Calculations on the first TS of Si-N bond scission by the H2F3⁻ ion in aqueous solution (Si(OH)3-NHSi(OH)3 cluster model of silicon nitride) (3 further explicit waters, etchant at 1 mol/L, associative path; at this point: Si-F forms and H transfer) with ωB97M-V/SMD//B3LYP-D4 yield a bond order (Wiberg) of the Si–N linkage to the departing fragment of 0.56, a charge of the central Si in Knizia's intrinsic atomic orbital scheme of 1.90 e, an IAO atomic charge on the departing N atom of -0.99 e and a Wiberg bond order (WBO) of the forming silicon–fluorine bond of 0.16.
With ωB97M-V/SMD//B3LYP-D4, we obtain for the second transition structure along the aqueous pathway for H3PO4-facilitated Si–N scission by water in silicon nitride modeled as a Si(NH2)3-NH2 cluster (3 further explicit waters, etchant at 1 mol/L, associative path; at this point: 2 H transfers) a bond order (Wiberg) of the Si–N linkage to the departing fragment of 0.44, a charge of the central Si in Knizia's intrinsic atomic orbital scheme of 1.73 e and an IAO atomic charge on the departing N atom of -0.77 e.
Calculations on the initial intermediate in the scission of the Si-N bond of SiF3-NHSiH3, a molecular model of silicon nitride, by HF(aq) (2 further explicit waters, etchant at 1 mol/L, associative path; at this point: adduct) with ωB97M-V/SMD//B3LYP-D4 yield a bond order (Wiberg) of the Si–N linkage to the departing fragment of 0.71, a charge of the central Si in Knizia's intrinsic atomic orbital scheme of 2.01 e and an IAO atomic charge on the departing N atom of -1.17 e.
With ωB97M-V/SMD//B3LYP-D4, we obtain for the second intermediate in the aqueous cleavage of the Si-N bond of Si(NHSiH3)2(NH2)-NHSiH3 (a cluster model of silicon nitride) by F⁻ with NH4⁺ (3 further explicit waters, etchant at 1 mol/L, its parts already together, associative path; at this point: adduct) a bond order (Wiberg) of the Si–N linkage to the departing fragment of 0.67, a charge of the central Si in Knizia's intrinsic atomic orbital scheme of 1.72 e, an IAO atomic charge on the departing N atom of -1.16 e and a WBI of the newly formed Si–F bond of 0.37.
Calculations on the first TS of Si-N bond scission by the H2F3⁻ ion in aqueous solution (SiH(OH)2-NHSiH3 cluster model of silicon nitride) (3 further explicit waters, etchant at 1 mol/L, associative path; at this point: Si-F forms and H transfer) with ωB97M-V/SMD//B3LYP-D4 yield a bond order (Wiberg) of the Si–N linkage to the departing fragment of 0.50, a charge of the central Si in Knizia's intrinsic atomic orbital scheme of 1.61 e, an IAO atomic charge on the departing N atom of -0.96 e and a Wiberg bond order (WBO) of the forming silicon–fluorine bond of 0.15.
Calculations on the third intermediate in the aqueous cleavage of the Si-N bond of SiF2-NH in the ring SiF2NH(SiH2NH)3 (a cluster model of silicon nitride) by OH⁻ (3 further explicit waters, etchant at 1 mol/L, associative path; at this point: adduct) with ωB97M-V/SMD//B3LYP-D4 yield a bond order (Wiberg) of the Si–N linkage to the departing fragment of 0.54, a charge of the central Si in Knizia's intrinsic atomic orbital scheme of 1.88 e, an IAO atomic charge on the departing N atom of -1.01 e and a WBI of the newly formed Si–O bond of 0.74.
Calculations on the third activated complex formed as H3PO4 breaks the Si–N bond of Si(NHSiH3)2(NH2)-NH2 (a cluster mimicking silicon nitride) in aqueous solution (3 further explicit waters, etchant at 1 mol/L, associative path; at this point: Si-N breaks) with ωB97M-V/SMD//B3LYP-D4 yield a bond order (Wiberg) of the Si–N linkage to the departing fragment of 0.12, a charge of the central Si in Knizia's intrinsic atomic orbital scheme of 1.80 e and an IAO atomic charge on the departing N atom of -0.86 e.
Calculations on transition state 4 for OH⁻-mediated Si-N bond scission in Si(NH2)(OH)2-NH2, a cluster model of SiN_x, in aqueous solution (3 further explicit waters, etchant at 1 mol/L, associative path; at this point: Si-N breaks) with ωB97M-V/SMD//B3LYP-D4 yield a bond order (Wiberg) of the Si–N linkage to the departing fragment of 0.22, a charge of the central Si in Knizia's intrinsic atomic orbital scheme of 1.80 e and an IAO atomic charge on the departing N atom of -0.79 e.
Calculations on transition state 1 of the aqueous reaction in which water, aided by NH3, splits the Si–N bond of the Si nitride model cluster SiH(OH)2-NHSiH3 (3 further explicit waters, etchant at 1 mol/L, associative path; at this point: Si-O forms and H transfer) with ωB97M-V/SMD//B3LYP-D4 yield a bond order (Wiberg) of the Si–N linkage to the departing fragment of 0.72, a charge of the central Si in Knizia's intrinsic atomic orbital scheme of 1.58 e, an IAO atomic charge on the departing N atom of -1.17 e and a Wiberg bond order (WBO) of the forming silicon–oxygen bond of 0.42.
Calculations on the eighth intermediate in the aqueous cleavage of the Si-N bond of Si(NH2)3-N(SiH3)2 (a cluster model of silicon nitride) by HF with H3PO4 (3 further explicit waters, etchant at 1 mol/L, its parts already together, associative path; at this point: adduct) with ωB97M-V/SMD//B3LYP-D4 yield a bond order (Wiberg) of the Si–N linkage to the departing fragment of 0.63, a charge of the central Si in Knizia's intrinsic atomic orbital scheme of 1.76 e and an IAO atomic charge on the departing N atom of -1.32 e.
Calculations on the fourth transition state in the aqueous cleavage of the Si-N bond of SiF2-NH in the ring SiF2NH(SiH2NH)3 (a cluster model of silicon nitride) by F⁻ (3 further explicit waters, etchant at 1 mol/L, associative path; at this point: Si-N breaks) with ωB97M-V/SMD//B3LYP-D4 yield a bond order (Wiberg) of the Si–N linkage to the departing fragment of 0.08, a charge of the central Si in Knizia's intrinsic atomic orbital scheme of 1.93 e and an IAO atomic charge on the departing N atom of -1.01 e.
With ωB97M-V/SMD//B3LYP-D4, we obtain for the first transition state of the Si-N bond-breaking wet-etch reaction between aqueous HF and Si(NH2)3-NH2 (SiN_x cluster model) (1 further explicit water, etchant at 1 mol/L, associative path; at this point: Si-F forms) a bond order (Wiberg) of the Si–N linkage to the departing fragment of 0.85, a charge of the central Si in Knizia's intrinsic atomic orbital scheme of 1.76 e, an IAO atomic charge on the departing N atom of -1.04 e and a Wiberg bond order (WBO) of the forming silicon–fluorine bond of 0.16.